At the r2SCAN level, CaAu3In2 [#191] shows an abs. cross section per particle volume (small sphere in water, 400–700 nm) of 22 μm²/μm³ and an abs. cross section per particle volume (small sphere in water, 700–1350 nm) of 4.5 μm²/μm³.
According to r2SCAN, PbTh2N2 [I4/mmm] has an abs. cross section per particle volume (small sphere in water, 400–700 nm) of 7.9 μm²/μm³ and an abs. cross section per particle volume (small sphere in water, 700–1350 nm) of 17 μm²/μm³.
According to r2SCAN, Zr3Ni2Si4 [C2/m] has an abs. cross section per particle volume (small sphere in water, 400–700 nm) of 13 μm²/μm³ and an abs. cross section per particle volume (small sphere in water, 700–1350 nm) of 4.9 μm²/μm³.
At the r2SCAN level, YPd6Al [#123] shows an abs. cross section per particle volume (small sphere in water, 400–700 nm) of 13 μm²/μm³ and an abs. cross section per particle volume (small sphere in water, 700–1350 nm) of 5.0 μm²/μm³.
According to r2SCAN, CuAg4Zn5 [#123] has an abs. cross section per particle volume (small sphere in water, 400–700 nm) of 22 μm²/μm³ and an abs. cross section per particle volume (small sphere in water, 700–1350 nm) of 0.68 μm²/μm³.
According to r2SCAN+U, LiV2F6 [P42/mnm] has an abs. cross section per particle volume (small sphere in water, 400–700 nm) of 0.02 μm²/μm³ and an abs. cross section per particle volume (small sphere in water, 700–1350 nm) of 3.3 μm²/μm³.
At the r2SCAN level, Ti4CoRh [#123] shows an abs. cross section per particle volume (small sphere in water, 400–700 nm) of 12 μm²/μm³ and an abs. cross section per particle volume (small sphere in water, 700–1350 nm) of 4.0 μm²/μm³.
According to r2SCAN, Sr5Al4 [#12] has an abs. cross section per particle volume (small sphere in water, 400–700 nm) of 28 μm²/μm³ and an abs. cross section per particle volume (small sphere in water, 700–1350 nm) of 7.2 μm²/μm³.
At the r2SCAN level, Sm3Rh2 [#148] shows an abs. cross section per particle volume (small sphere in water, 400–700 nm) of 12 μm²/μm³ and an abs. cross section per particle volume (small sphere in water, 700–1350 nm) of 4.7 μm²/μm³.
At the r2SCAN level, Sc2Ni6Al [#164] shows an abs. cross section per particle volume (small sphere in water, 400–700 nm) of 16 μm²/μm³ and an abs. cross section per particle volume (small sphere in water, 700–1350 nm) of 4.2 μm²/μm³.
According to r2SCAN, CuSn2SeS3 [#166] has an abs. cross section per particle volume (small sphere in water, 400–700 nm) of 8.7 μm²/μm³ and an abs. cross section per particle volume (small sphere in water, 700–1350 nm) of 5.1 μm²/μm³.
At the r2SCAN level, CaCuGaGe2 [#119] shows an abs. cross section per particle volume (small sphere in water, 400–700 nm) of 11 μm²/μm³ and an abs. cross section per particle volume (small sphere in water, 700–1350 nm) of 5.9 μm²/μm³.
At the r2SCAN level, Ni2CuAl3 [P4/mmm] shows an abs. cross section per particle volume (small sphere in water, 400–700 nm) of 16 μm²/μm³ and an abs. cross section per particle volume (small sphere in water, 700–1350 nm) of 8.5 μm²/μm³.
According to r2SCAN, La2AgGa7 [P-4m2] has an abs. cross section per particle volume (small sphere in water, 400–700 nm) of 12 μm²/μm³ and an abs. cross section per particle volume (small sphere in water, 700–1350 nm) of 3.9 μm²/μm³.
According to r2SCAN, Ti2CuZn5 [#139] has an abs. cross section per particle volume (small sphere in water, 400–700 nm) of 14 μm²/μm³ and an abs. cross section per particle volume (small sphere in water, 700–1350 nm) of 6.9 μm²/μm³.
According to r2SCAN, TaVFe4 [#216] has an abs. cross section per particle volume (small sphere in water, 400–700 nm) of 12 μm²/μm³ and an abs. cross section per particle volume (small sphere in water, 700–1350 nm) of 3.4 μm²/μm³.
According to r2SCAN, BaAu6Zn12 [#166] has an abs. cross section per particle volume (small sphere in water, 400–700 nm) of 14 μm²/μm³ and an abs. cross section per particle volume (small sphere in water, 700–1350 nm) of 3.9 μm²/μm³.
At the r2SCAN level, MgZr4Co5 [#123] shows an abs. cross section per particle volume (small sphere in water, 400–700 nm) of 12 μm²/μm³ and an abs. cross section per particle volume (small sphere in water, 700–1350 nm) of 6.1 μm²/μm³.
According to r2SCAN, Ca4In2Al [#166] has an abs. cross section per particle volume (small sphere in water, 400–700 nm) of 26 μm²/μm³ and an abs. cross section per particle volume (small sphere in water, 700–1350 nm) of 5.6 μm²/μm³.
At the r2SCAN+rVV10 level, Fr2Hg3Po2 [#12] shows an abs. cross section per particle volume (small sphere in water, 400–700 nm) of 13 μm²/μm³ and an abs. cross section per particle volume (small sphere in water, 700–1350 nm) of 3.3 μm²/μm³.
At the r2SCAN level, Ta4C2N [#166] shows an abs. cross section per particle volume (small sphere in water, 400–700 nm) of 14 μm²/μm³ and an abs. cross section per particle volume (small sphere in water, 700–1350 nm) of 5.8 μm²/μm³.
According to r2SCAN, La5Pt4Au [#71] has an abs. cross section per particle volume (small sphere in water, 400–700 nm) of 24 μm²/μm³ and an abs. cross section per particle volume (small sphere in water, 700–1350 nm) of 4.1 μm²/μm³.
According to r2SCAN, TiNi2Ir [#123] has an abs. cross section per particle volume (small sphere in water, 400–700 nm) of 6.8 μm²/μm³ and an abs. cross section per particle volume (small sphere in water, 700–1350 nm) of 2.1 μm²/μm³.
At the r2SCAN level, YSc4Mg2 [#65] shows an abs. cross section per particle volume (small sphere in water, 400–700 nm) of 25 μm²/μm³ and an abs. cross section per particle volume (small sphere in water, 700–1350 nm) of 6.3 μm²/μm³.
According to r2SCAN, Y6BiS4 [#63] has an abs. cross section per particle volume (small sphere in water, 400–700 nm) of 33 μm²/μm³ and an abs. cross section per particle volume (small sphere in water, 700–1350 nm) of 7.2 μm²/μm³.
According to r2SCAN, LaMgB [#63] has an abs. cross section per particle volume (small sphere in water, 400–700 nm) of 22 μm²/μm³ and an abs. cross section per particle volume (small sphere in water, 700–1350 nm) of 5.1 μm²/μm³.
According to r2SCAN, HfZr3Sb4 [#156] has an abs. cross section per particle volume (small sphere in water, 400–700 nm) of 15 μm²/μm³ and an abs. cross section per particle volume (small sphere in water, 700–1350 nm) of 6.1 μm²/μm³.
According to r2SCAN, HfTaMo [I4mm] has an abs. cross section per particle volume (small sphere in water, 400–700 nm) of 11 μm²/μm³ and an abs. cross section per particle volume (small sphere in water, 700–1350 nm) of 6.4 μm²/μm³.
According to r2SCAN, Sc4MoAl3 [#139] has an abs. cross section per particle volume (small sphere in water, 400–700 nm) of 10 μm²/μm³ and an abs. cross section per particle volume (small sphere in water, 700–1350 nm) of 5.6 μm²/μm³.
According to r2SCAN, YAgIn3 [#107] has an abs. cross section per particle volume (small sphere in water, 400–700 nm) of 10 μm²/μm³ and an abs. cross section per particle volume (small sphere in water, 700–1350 nm) of 3.7 μm²/μm³.
According to r2SCAN, Zr3Rh2PtAl3 [P-62m] has an abs. cross section per particle volume (small sphere in water, 400–700 nm) of 13 μm²/μm³ and an abs. cross section per particle volume (small sphere in water, 700–1350 nm) of 4.1 μm²/μm³.
At the r2SCAN level, Pd6PtSi [#148] shows an abs. cross section per particle volume (small sphere in water, 400–700 nm) of 20 μm²/μm³ and an abs. cross section per particle volume (small sphere in water, 700–1350 nm) of 4.4 μm²/μm³.